DFT results

GGA-PBE run on monoclinic GaAl3Li4O8 in C2 finished: LiAlO2–LiGaO2 mixing energy (P41212 endmembers as reference) = 2.449 meV per atom